Calculated properties

PET-OMat-S (machine-learned potential) predicts that the (0001) surface plane of hexagonal TaSi₂ (t_film = 4.4 Å) has a surface energy σ of 2.0 J/m².

EAM (force field) predicts that the (001) surface plane of tetragonal PtPd₂ (space group I4/mmm) (t_film = 17.8 Å) has a surface energy σ of 1.4 J/m².

LDA predicts that the (11-20) surface plane of trigonal Al₂CS (space group P3m1) (t_film = 3.5 Å) (remark: doubtful: it includes the strain energy of another functional's geometry) has a surface energy σ of 1.1 J/m².

PBE gives the (010) surface plane of orthorhombic NiGe (space group Pmmn) (t_film = 8.4 Å) a surface energy σ of 1.1 J/m².

revPBE predicts that the (100) surface of Sr2LaTaAs4 (space group C2/m) (7.1 Å film) (remark: doubtful: it includes the strain energy of another functional's geometry) has a surface energy σ of 1.0 J/m².

PBEsol predicts that the (11-20) surface plane of rhombohedral NaMoO₂ (space group R-3m) (t_film = 7.1 Å) has a surface energy σ of 1.3 J/m².

PBE predicts that the (100) surface plane of tetragonal Pb₃Sn₂SeTe₄ (space group I4mm) (t_film = 6.7 Å) (remark: doubtful: it includes the strain energy of another functional's geometry) has a surface energy σ of 0.4 J/m².

LDA gives the (110) surface plane of cubic VCoSi (space group F-43m) (t_film = 5.7 Å) (remark: doubtful: it includes the strain energy of another functional's geometry) a surface energy σ of 3.2 J/m².

RPBE predicts that the (11-20) surface plane of trigonal CoNiCu (space group P3m1) (t_film = 3.7 Å) (remark: doubtful: it includes the strain energy of another functional's geometry) has a surface energy σ of 2.1 J/m².

PBEsol gives the (010) surface plane of orthorhombic HfPdSi (space group Pnma) (t_film = 7.7 Å) a surface energy σ of 2.5 J/m².

LDA predicts that the (110) surface plane of CrB-type ZrSi (t_film = 10.5 Å) (remark: doubtful: it includes the strain energy of another functional's geometry) has a surface energy σ of 2.7 J/m².

r2SCAN predicts that the (11-20) surface of MgGeN2 (space group P3m1) (16.0 Å film) has a surface energy σ of 1.2 J/m².

PBE predicts that the (110) surface plane of 3C-AlN (t_film = 7.7 Å) (remark: doubtful: it includes the strain energy of another functional's geometry) has a surface energy σ of 2.3 J/m².

Experiment gives Pd (fcc, Fm-3m) a mean surface energy of 2.1 J/m². PBEsol gives the (001) surface of Pd (space group Fm-3m) (11.6 Å film) a surface energy σ of 1.9 J/m².

PBE predicts that the (11-20) surface plane of trigonal CdNiO₂ (space group P3m1) (t_film = 8.1 Å) (remark: doubtful: it includes the strain energy of another functional's geometry) has a surface energy σ of 0.6 J/m².

PW91 gives the (101) surface plane of phi-AgIn₂ (space group I4/mcm) (t_film = 10.8 Å) (remark: doubtful: it includes the strain energy of another functional's geometry) a surface energy σ of 0.4 J/m².

LDA predicts that the (11-20) surface plane of rhombohedral InAl₄Sb₅ (space group R3m) (t_film = 4.4 Å) (remark: doubtful: it includes the strain energy of another functional's geometry) has a surface energy σ of 0.6 J/m².

MACE-MPA-0 (machine-learned potential) gives the (001) surface plane of cubic Tc (space group Fm-3m) (t_film = 7.7 Å) a surface energy σ of 2.6 J/m².

PBEsol predicts that the (001) surface plane of orthorhombic YbSi (space group Cmcm) (t_film = 9.6 Å) has a surface energy σ of 1.0 J/m².

PBE gives the (100) surface of Li4AgCl5 (space group I4/mmm) (5.6 Å film) a surface energy σ of 0.3 J/m².

PBE predicts that the (001) surface plane of B1 SrTe (t_film = 13.4 Å) (remark: doubtful: it includes the strain energy of another functional's geometry) has a surface energy σ of 0.3 J/m².

PET-MAD-S 1.6 (machine-learned potential) predicts that the (100) surface plane of monoclinic Lu₄S₅O (space group C2) (t_film = 9.8 Å) has a surface energy σ of 0.7 J/m².

PBE predicts that the (010) surface plane of monoclinic In₃AlGaN₂Sb₃ (space group Cm) (t_film = 6.0 Å) has a surface energy σ of 0.3 J/m².

PBEsol predicts that the (010) surface plane of arsenopyrite FeAsS (t_film = 14.0 Å) (remark: doubtful) has a surface energy σ of 1.5 J/m².